The (10-10) facet of IrRh2CoAl4 (R-3m, rhombohedral) (3.6 Å film) was studied in r2SCAN+rVV10, where its net spin moment equals 0.21 μB/atom.

Cd(Ir) in IrAl3 (P63/mmc, hexagonal) (25% Cd) was studied in MVS (remark: doubtful: the cells may differ in a second way, such as a distortion that only some of them made, so their differences needn't come from the stated change), where its DOS within ~0.4 eV of EF equals 0.207 states/eV per atom.

Nb(Ta)⁰ (next to 6 P) in Ta3Nb3As2P4 (Imm2, orthorhombic) (48-atom cell) was studied in DFT-HSE06, where its DOS within ~0.4 eV of EF equals 0.133 states/eV per atom.

A neutral Y vacancy (site 2 of 2) in YNiB4 (I4/mmm) (24-atom cell) was studied in DFT (LDA), where its DOS within ~0.4 eV of EF equals 0.262 states/eV per atom.

Within DFT-r2SCAN, ScGe2 (C2/c, monoclinic) is found to have a unit cell dimension a of 5.411 angstrom, a lattice constant b of 5.411 angstrom and a c lattice constant of 15.31 angstrom.

BaCa3Co2Na2N2 (Fmmm, orthorhombic) was studied in DFT-PBEsol, where its V/N equals 20.2 A^3/atom.

Within r2SCAN+rVV10, V(Al)⁰ (site 4 of 6) in NiAgCu2Al6 (Cm, monoclinic) (30-atom cell) is found to have a DOS within ~0.4 eV of EF of 0.214 states/eV per atom.

The (110) facet of HgZn2S3 (P21, monoclinic) (7.6 Å film) was studied in DFT (LDA), where its calculated minimum vertical band gap equals 1.754 eV.

A two-dimensional structure of CdAlCl4 (P-1, triclinic) (2 layers) was studied in HSE06+D3, where its calculated minimum vertical band gap equals 4.155 eV.

Within DFT-PBEsol, the (010) facet of MgCdSeTe (Cc, monoclinic) (4.4 Å film) is found to have a CBM depth below vacuum of 3.37 eV.

K8Sc4In4PO15 (Cm) was studied in DFT-HSE06, where its calculated widest DOS gap near the Fermi level EF equals 1.793 eV, its calculated energy separation between the highest filled and lowest empty states equals 1.412 eV and its largest local spin magnetic moment μ_spin equals 0.506 Bohr magnetons.

The (100) facet of CsAuH3 (I4/mmm, tetragonal) (9.3 Å film) was studied in HSEsol, where its IP equals 5.96 eV.

Y3RhGa3Si2 (P-62m, hexagonal) was studied in DFT-PBEsol (remark: without LO-TO splitting), where its highest phonon wavenumber at q = 0 (without LO–TO splitting) equals 312 1/cm.

V(Rh)⁰ in MnRh (Pm-3m, cubic) (32-atom cell) was studied in BEEF-vdW, where its DOS within ~0.4 eV of EF equals 0.843 states/eV per atom, its spin polarisation of the electronic states near the Fermi level equals 59.48 %, its net spin magnetic moment per cell equals 63.71 Bohr magnetons and its largest local spin magnetic moment μ_spin equals 3.512 Bohr magnetons.

Within r2SCAN+rVV10, Bi substituting for Te (site 3 of 3) in Hf2Nb2S5Te3 (Pm) (1 in 6) is found to have a substitution energy of 1.35 eV.

Pt(Se)⁰ (site 3 of 5) in Pt4SSe5Te2 (P1, triclinic) (24-atom cell, from the pure elements) was studied in DFT-HSE06 (remark: doubtful: it includes the strain energy of another functional's geometry), where its formation energy E_f equals 0.86 eV.

Within DFT-HSE06, Fe4PdPt4 (I4/mmm, tetragonal) is found to have a calculated electronic band gap of 0.00 eV.

Ga(Ge) (site 2 of 2) in Sr2AuGe3 (Fmmm, orthorhombic) (1 in 12) was studied in DFT-HSE06, where its DOS within ~0.4 eV of EF equals 0.219 states/eV per atom.

Within AM05, a neutral In vacancy in KInP (C2/m) (36-atom cell) (remark: doubtful) is found to have a net spin magnetic moment per cell of 0.461 Bohr magnetons and a largest local spin magnetic moment μ_spin of 0.144 Bohr magnetons.

The (11-20) surface of YCuS2 (P3m1) (5.8 Å film) was studied in MS1, where its CBM depth below vacuum equals 2.96 eV.

Within DFT-r2SCAN, the (101) facet of RbSrCl2Br (P4/mbm, tetragonal) (9.4 Å film) is found to have an IP of 6.82 eV.

The (110) facet of Ca3Mg4Sc (P4/mmm, tetragonal) (10.7 Å film) was studied in r2SCAN+D3(BJ), where its WF equals 3.26 eV.

Sc4TiN4 (I4/m, tetragonal) was studied in PBEsol+DMFT, where its maximum PM-phase persistent d-shell moment equals 0.158 Bohr magnetons, its maximum short-time (τ = 0) d-shell moment equals 1.443 Bohr magnetons and its quasiparticle mass enhancement factor m*/mb equals 1.103.

Within DFT-r2SCAN, the (11-20) facet of InAl3As3Sb (R3m, rhombohedral) (4.2 Å film) is found to have a γ_surf of 0.54 J/m2.